Simulation summary

crystal; symmetry; system; functional; remark; result; experimental value
SeTe2(1 0 0) surface; C2, No. 5; 10.8 Å film; HSE03; -; calculated band-gap energy 0.94 eV; -
Sr4Hf2ZrTiO12; P4/m; -; MACE-MPA-0+D3(BJ) (machine-learned potential); -; average volume per atom 13.4 Å³ per atom; -
alpha-O3W; P4/nmm, No. 129; -; r2SCAN; -; formation energy -2.26 eV per atom; O3W (monoclinic, P21/c): formation enthalpy = -842.7 kJ/mol (298 K)
cuprite-type Ag2O(1 1 1) surface; -; 8.1 Å film; PBEsol; -; CBM depth below vacuum 4.58 eV; -
MgN4Si2Zn; Pc, No. 7; neutral V_Mg defect, 32-atom cell; LDA; -; "net spin magnetisation per cell 1.969 Bohr magnetons; largest local magnetic moment (spin contribution) 0.384 Bohr magnetons"; -
RhGe; Pnma; (100) surface, 8.5 Å film; AM05; doubtful: it includes the strain energy of another functional's geometry; surface formation energy 2.26 J/m^2; -
PtSb2(10-10) surface; P-3m1, No. 164; 10.4 Å film; r2SCAN; -; DOS within ~0.2 eV of EF 0.394 states/eV per atom; -
Li2TaNbO6; R3; -; rSCAN; doubtful: it includes the strain energy of another functional's geometry; formation energy -2.85 eV per atom; -
CGe4Si3Sn2; Cm, No. 8; -; PBEsol; -; energy of mixing ΔE_mix (reference states: Si5CGe4 and Sn5CGe4, both in space group Imm2) 49.38 meV/atom; -
cubic double perovskite Ba2FeMoO6; -; -; PBE; -; a-axis lattice constant 8.139 Å; a = 8.075 Å (298 K)
CaCdI4; P2/m, No. 10; atomically thin sheet, 4 layers; PBE+D3; -; calculated band-gap energy 2.43 eV; -
NbZr2TiSi4; Pm; -; LAK; -; DOS within ~0.4 eV of EF 0.386 states/eV per atom; -